[GGA-PBE] KCu₂S₂ in #139, (101) surface plane: surface energy σ = 0.35 J/m2
[r2SCAN meta-GGA] NdBeSi in P63/mmc, (10-13) surface: surface energy σ = 1.56 J/m2
[r2SCAN meta-GGA] Cs₂Pt₃CdTl₄ in #166, (0001) surface plane: surface energy σ = 0.06 J/m2
[r2SCAN+rVV10] Ba3BiN in P63/mmc, (11-20) surface: surface energy σ = 0.69 J/m2
[GGA-PBE] Nb₅Si₃ in #140, (101) surface plane: surface energy σ = 2.52 J/m2
[r2SCAN meta-GGA] KZr₄Se₅ in #194, (0001) surface plane: surface energy σ = 0.87 J/m2
[r2SCAN+rVV10] AuIn in Cmcm, (111) surface: surface energy σ = 0.82 J/m2
[GGA-PBE] Ba₄La₂Bi₃ in #69, (001) surface plane: surface energy σ = 0.26 J/m2
[r2SCAN meta-GGA] 3R-CaSi₂, (10-14) surface plane: surface energy σ = 0.93 J/m2
[r2SCAN meta-GGA] LiMgPd in #65, (110) surface plane (remark: perhaps lowered by a distortion): surface energy σ = 0.79 J/m2
[r2SCAN meta-GGA] MoP in P-6m2, (10-11) surface: surface energy σ = 2.11 J/m2
[r2SCAN+rVV10] LuAuSn in #187, (0001) surface plane: surface energy σ = 1.30 J/m2
[r2SCAN meta-GGA] NaLaPd₂ in #225, (331) surface plane: surface energy σ = 0.73 J/m2
[r2SCAN+rVV10] YPd₂P₂ in #139, (112) surface plane: surface energy σ = 1.24 J/m2
[GGA-PBE] Li₂BaGe in #59, (111) surface plane: surface energy σ = 0.52 J/m2
[r2SCAN meta-GGA] PaOs3B in Pm-3m, (110) surface: surface energy σ = 2.70 J/m2